Computed values

According to r2SCAN, Mg6IrZn [I4/mmm] has a total DOS at the Fermi energy calculated with SOC of 0.28 per eV per atom and a binding energy per atom relative to free atoms (SOC included) of 2.42 eV atom⁻¹.

According to r2SCAN, Hf4Ru12C3 [P4/mmm] has a total DOS at the Fermi energy calculated with SOC of 0.54 per eV per atom and a binding energy per atom relative to free atoms (SOC included) of 6.69 eV atom⁻¹.

At the r2SCAN level, Nb4VSn2 [R-3m] shows a total DOS at the Fermi energy calculated with SOC of 0.54 per eV per atom.

At the r2SCAN level, MnNiIrAl [F-43m] shows a total DOS at the Fermi energy calculated with SOC of 0.25 per eV per atom and a binding energy per atom relative to free atoms (SOC included) of 5.09 eV atom⁻¹.

At the r2SCAN level, Ce2Ru2Pb [Cmmm] shows a total DOS at the Fermi energy calculated with SOC of 0.69 per eV per atom.

At the r2SCAN level, NiPd2Pt [P4/mmm] shows a total DOS at the Fermi energy calculated with SOC of 0.88 per eV per atom.

According to r2SCAN, Sr2Pd3AuAs4 [P-4m2] has a total DOS at the Fermi energy calculated with SOC of 0.33 per eV per atom.

At the r2SCAN level, YNpAs2 [P4/mmm] shows a total DOS at the Fermi energy calculated with SOC of 0.34 per eV per atom.

At the r2SCAN level, Cu8Au2Ge [C2/m] shows a total DOS at the Fermi energy calculated with SOC of 0.31 per eV per atom.

According to r2SCAN, TaRuRhGe [I-4m2] has a total DOS at the Fermi energy calculated with SOC of 0.19 per eV per atom.

According to r2SCAN, Hf3AlCN [P-3m1] has a total DOS at the Fermi energy calculated with SOC of 0.34 per eV per atom and a binding energy per atom relative to free atoms (SOC included) of 6.82 eV atom⁻¹.

At the r2SCAN+rVV10 level, K3Y2PaTe6 [C2/m] shows a total DOS at the Fermi energy calculated with SOC of 0.56 per eV per atom.

According to r2SCAN, SrAg4Bi [F-43m] has a total DOS at the Fermi energy calculated with SOC of 0.40 per eV per atom.

According to r2SCAN, Th2Pt4BeSi3 [P-4m2] has a total DOS at the Fermi energy calculated with SOC of 0.50 per eV per atom.

At the r2SCAN level, Mg3ZrPt4 [P4/mmm] shows a total DOS at the Fermi energy calculated with SOC of 0.34 per eV per atom and a binding energy per atom relative to free atoms (SOC included) of 4.82 eV atom⁻¹.

At the r2SCAN level, Tl3MnCr3Se8 [R-3m] shows a total DOS at the Fermi energy calculated with SOC of 0.16 per eV per atom.